* C10H10N4O in Cc: r2SCAN+rVV10 mean electron mass 35.00 m_e